Calculated properties

formula & case & functional & remark & A_iso(⁶⁹Ga) [MHz] & ⁶⁹Ga anisotropic hyperfine parameter b (A∥ = a + 2b) [MHz] \\
\hline
GaN (gallium nitride) & Hg_Ga, charge 0, spin 1/2, about Cs symmetry, nucleus: Ga with 4 N at 1.94 to 1.95 Å, 1.95 Å from the atom with the most spin & r2SCAN on HSE06 geometries & the isotropic part lacks core polarization; in a test radical the isotropic part was over 25% off the all-electron value & -75.4 & 1.91 \\